Calculated properties

Formula; Space group; System; Theory; Remark; Result; lab value
orthorhombic CaAg2Sn2; No. 69; -; HSE06; -; volume 24.7 Å³/atom; -
monoclinic NaAuSnSe2; No. 13; -; PBEsol; -; elastic Debye temperature 148.3 K; -
NbTa2C2; R-3m; on the lattice of NbV2C2; HISS; -; density of states within about 0.2 eV of the Fermi level 0.174 states/eV per atom; -
monoclinic Mg2SnHg3Se3Te3; No. 8; -; PBEsol; -; "shear modulus (Hill average) 10.53 GPa; Young's modulus (Hill average) 28.56 GPa; Poisson's ratio (Hill average) 0.356; longitudinal speed of sound in a polycrystal 2.765 km/s; transverse speed of sound in a polycrystal 1.309 km/s"; -
monoclinic Sn5Si7; No. 8; -; PBEsol; -; "shortest distance from Si to its first shell of neighbours 2.350 Å; longest distance from Si to its first shell of neighbours 2.618 Å"; -
CuHg2BS4; I-4; -; HSE06; -; computed band gap 1.35 eV; -
rhombohedral Li3CuCl4; No. 160; -; LDA; without LO-TO splitting; highest zone-center phonon frequency 459 cm-1; -
tetragonal RbNa2TaSe4; No. 121; at 8 GPa; optB88-vdW; -; volume 25.0 Å³/atom; -
rhombohedral KMg4Sb3; No. 166; -; PBEsol; -; mean electron effective mass 0.29 m_e; -
orthorhombic AgZrZn2; No. 38; -; r2SCAN; -; "electron-phonon coupling constant λ 0.660; electrons' mean free path at 300 K 3.913 nm"; -
trigonal Fe2CoIr6; No. 162; biaxially strained by +3% in the (0001) plane; PBEsol+SOC; -; "density of states within about 0.2 eV of the Fermi level 1.055 states/eV per atom; largest spin moment on one atom 2.573 μB; largest orbital moment on one atom, in size 0.109 μB"; -
AuIn; I41/amd; -; r²SCAN+D3(BJ)-ATM; -; "density of states within about 0.2 eV of the Fermi level 0.366 states/eV per atom; mean Fermi velocity 11.25 10⁵ m/s"; -
tetragonal Mg2SnSiAs4; No. 82; -; CAM-B3LYP; without LO-TO splitting; highest zone-center phonon frequency 393 cm-1; -
rhombohedral Pt3In2S2; No. 166; constrained to the Rh3In2S2 lattice; r2SCAN; -; "mean distance to the nearest neighbour 2.476 Å; mean distance from the Pt site to its 2 nearest neighbours 2.345 Å"; -
Li3BrICl; Cc; -0.75% biaxial strain in the (100) plane; GW (G₀W₀@r²SCAN); -; computed smallest direct gap 7.006 eV; -
AlF3; Pm-3m; -; HSE06; -; computed band gap 10.10 eV; AlF3 (R-3c): band gap 11.0 eV (approximate value)